At the r²SCAN+rVV10 level, the reaction Al(CO)* + 3 F* → Al vacancy + AlF3(CO)(g) at a top Al atom (originally bonded to 3 F and 3 O) on fluorinated α-Al$_{2}$O$_{3}$ (0001) surface with an F coverage of 10.2 nm⁻² (reconstructed surface, 1.37 nm² cell) (remark: not checked against measurements; the starting site has a lower form; the surface has many rebuilt forms, and lower ones may exist) shows a desorption energy of the volatile etch product of 4.89 eV. At the RPBE//r²SCAN+rVV10 level, the reaction Hf(Me2amd)3* + F* → Hf vacancy + HfF(Me2amd)3(g) (Me2amd = N,N'-dimethylacetamidinate) at a top Hf atom (originally bonded to already come out onto the surface, 6.3 Å from its site, and has 6 F) on fluorinated (-111) facet of m-HfO$_{2}$ carrying 18.3 F per square nanometre (reconstructed surface, 1.31 nm² cell) (remark: not checked against measurements; the surface has many rebuilt forms, and lower ones may exist; the surface is metastable, as it has a lower form) shows a desorption energy of the volatile etch product of -0.16 eV. According to r²SCAN+rVV10, the reaction La(acac)3* → La vacancy + La(acac)3(g) at a top La atom (originally bonded to 9 F) on LaF$_{3}$(0001) facet (A = 1.33 nm² per surface cell) (remark: not checked against measurements; a state may be metastable) has a desorption energy of the volatile etch product of 5.08 eV. At the rev-vdW-DF2//r²SCAN+rVV10 level, the reaction Zr(OCH3)* + 3 F* → Zr vacancy + ZrF3(OCH3)(g) at a top Zr atom (originally bonded to 6 F) on beta-ZrF$_{4}$ (-111) (A = 1.80 nm² per surface cell) (remark: not checked against measurements) shows a desorption energy of the volatile etch product of 2.30 eV. At the HSE06-D3(BJ)//r²SCAN+rVV10 level, the reaction InCl3(N2H4)2* + 3 H* (on O) → In vacancy holding 3 H + InCl3(N2H4)2(g) at a top In atom (originally bonded to 5 O) on bare bixbyite-type In$_{2}$O$_{3}$(111) (A = 1.78 nm² per surface cell) (remark: not checked against measurements; a state may be metastable) shows a desorption energy of the volatile etch product of 3.47 eV. According to r²SCAN+rVV10, the reaction Al(HCOO)2* + F* → AlF(HCOO)2(g) at the added Al atom (originally bonded to 5 F) on α-AlF$_{3}$(01-12) with an added AlF$_{3}$ monomer (A = 1.92 nm² per surface cell) (remark: not checked against measurements) has a desorption energy of the volatile etch product of 4.37 eV. At the rev-vdW-DF2//r²SCAN+rVV10 level, the reaction Zr(CH3)3* + F* → Zr vacancy + ZrF(CH3)3(g) at a top Zr atom (originally bonded to already come out onto the surface, 6.4 Å from its site, and has 6 F) on fluorinated monoclinic ZrO2(-111), with 18.0 F per nm² (in a rebuilt form of the surface, 1.33 nm² cell) (remark: not checked against measurements; the surface has many rebuilt forms, and lower ones may exist; the surface is metastable, as it has a lower form) shows a desorption energy of the volatile etch product of 1.67 eV. At the RPBE//r²SCAN+rVV10 level, the reaction Sc(PMe3)2* + 3 F* → Sc vacancy + ScF3(PMe3)2(g) at a top Sc atom (originally bonded to 5 F) on fivefold-coordinated site on ScF$_{3}$(100) (A = 1.62 nm² per surface cell) (remark: not checked against measurements; a state may be metastable; includes a rearrangement of the surface; the vacancy's form may be peculiar to r2SCAN+rVV10) shows a desorption energy of the volatile etch product of 1.41 eV. At the r²SCAN+rVV10 level, the reaction ZnCl2(N2H4)* + 2 H* (on O) → Zn vacancy holding 2 H + ZnCl2(N2H4)(g) at a top Zn atom (originally bonded to 3 O) on unmodified (10-10) surface of B4-type (wurtzite) ZnO (A = 1.34 nm² per surface cell) (remark: not checked against measurements; a state may be metastable) shows a desorption energy of the volatile etch product of 3.87 eV. At the ωB97M-V//r²SCAN+rVV10 level, the reaction Hf(Me2amd)* + 3 F* → Hf vacancy + HfF3(Me2amd)(g) (Me2amd = N,N'-dimethylacetamidinate) at a top Hf atom (originally bonded to 6 F) on HfF$_{4}$ (amorphous) (A = 1.39 nm² per surface cell) (remark: not checked against measurements; one site of one small amorphous model) shows a desorption energy of the volatile etch product of 3.79 eV. At the r²SCAN+rVV10 level, the reaction Ga(acac)* + 2 F* → Ga vacancy + GaF2(acac)(g) at a top Ga atom (originally bonded to 5 F) on fivefold-coordinated site on GaF$_{3}$(01-12) (A = 2.01 nm² per surface cell) (remark: not checked against measurements) shows a desorption energy of the volatile etch product of 4.90 eV. According to r²SCAN+rVV10, the reaction Ga(TMEDA)* + 3 F* → Ga vacancy + GaF3(TMEDA)(g) (TMEDA = tetramethylethylenediamine) at a top Ga atom (originally bonded to 3 F and 2 O) on F-terminated β-Ga$_{2}$O$_{3}$(010) (11.6 F/nm²) (A = 1.37 nm² per surface cell) (remark: not checked against measurements; the surface is metastable, as it has a lower form) has a desorption energy of the volatile etch product of 5.47 eV. According to ωB97M-V//r²SCAN+rVV10, the reaction HfBr4* → Hf vacancy + HfBr4(g) at a top Hf atom (originally bonded to 6 F) on HfF$_{4}$(100) facet (A = 1.52 nm² per surface cell) (remark: not checked against measurements; a state may be metastable) has a desorption energy of the volatile etch product of 2.07 eV.